Simulation summary

- RuAl [Pm$\bar{3}$m], self-supporting film (orientation (110), thickness 1.05 nm), 5 atomic planes, ordered array of 7.9 H adatoms per nm² on the upper surface, at 300 K, current flow in the [1$\bar{1}$0] direction: PBEsol on rescaled r2SCAN geometries (remark: not checked against measurements; functionals differ widely on its moments) ballistic conductance divided by width (G$_b$/W) 9.71 G₀/nm, ballistic conductance normalised to cross-sectional area 0.715 ×10¹⁵ S/m², ballistic conductance per area normalized to the bulk value 0.522, conductivity ratio σ/σ$_{bulk}$ assuming equal, constant relaxation times 0.434, ballistic conductance relative to the clean film along the same crystal direction 0.775
- a-SiO$_2$ slab with 4.1 surface OH per nm², trimethoxy(propyl)silane adsorbed, lateral cell area: 1.45 nm²: transition-state theory on ωB97M-V//r2SCAN+rVV10 (remark: not checked against measurements; one patch of a glass that a learned potential made; the slab has a lower form) Arrhenius activation energy for molecular desorption (250 °C) 1.36 eV, log10 of the first-order rate constant for molecular desorption in s⁻¹ at 150 °C 4.3, log10 of the first-order rate constant for molecular desorption in s⁻¹ at 250 °C 7.4, log10 of the first-order rate constant for molecular desorption in s⁻¹ at 350 °C 9.5, log10 of the first-order rate constant for molecular desorption in s⁻¹ at 450 °C 11.0
- a free-standing (001) film of 6 cation layers cut from β (C2/m) Ga2O3, indexed on a 12.2 × 3.0 × 5.8 Å cell, 2×1 cell, with 2 NH3 taken up on each face per 37 Å² cell: r2SCAN+rVV10 (remark: not checked against measurements) surface stress along the 6.08 Å cell edge (tensile positive) -1.13 N/m, in-plane surface stress normal to the 6.08 Å lattice vector (positive = tensile) -1.17 N/m, shear surface stress abs(f$_{12}$) (axis 1 along the 6.08 Å lattice vector) 0.83 N/m
- gas-phase DEA reaction TaHCl + e⁻ → TaCl⁻ + H: CCSD(T)//ωB97X-D3(BJ) (remark: not checked against measurements; includes a large, rough spin-orbit shift; a ground state's spin is unsure) E$_{th}$ (thermochemical, 0 K) 1.64 eV
- a Si dangling bond (backed by three Si) near the interface of SiO2 on Si0.75Ge0.25(001) strained to Si, 0.8 Å into the Si0.75Ge0.25 from interface 2, total charge 0, reaction: Si• + NH3 → Si-NH2 + H: HSE (remark: one path at one site in one model; the bonds that change differ from those named; the released atom ends up bonded, not free; the products have a lower arrangement; not checked against measurements) back-reaction barrier, E$_b$,rev 0.75 eV, total-energy change from initial to final state 1.06 eV
- MgO [Fm$\bar{3}$m], F-for-O substitution adjacent to a Mg vacancy defect, charge -1, atom: Mg with 5 O at 2.02 to 2.14 Å and 1 F at 2.18 Å, 2.2 Å from the defect: HSE06 ΔSCF on r2SCAN geometries (remark: such values missed their lab check, which had only other elements; the frozen core may make Mg's shifts 10 to 20% too large) Mg 2p BE shift vs. pristine crystal 0.01 eV
- gas-phase reaction NbCl5(OMe2) → NbCl5 + Me2O: CCSD(T)//PBE0-D3(BJ) (remark: not checked against measurements) bond dissociation enthalpy (BDE) at 298 K 79.3 kJ mol⁻¹
- amorphous phase of In-Ga-Zn-O with 3:1:1 cation stoichiometry, O atom (neighbours Ga at 1.92 Å (which has 4 O), Zn at 1.99 Å (4 O), In at 2.15 Å (5 O), In at 2.48 Å (6 O); 2.55 Å from the defect) at an O vacancy (charge 0; the missing O was bonded to 2 In, 1 Ga and 1 Zn; nearest metals In at 1.4 Å, Ga at 1.7 Å, Zn at 2.5 Å, In at 2.5 Å and In at 3.7 Å): HSE06 on r2SCAN geometries (remark: such values missed their lab check; a learned potential made the glass) ¹⁷O quadrupolar coupling constant C_Q 2.87 MHz, quadrupolar asymmetry 0.75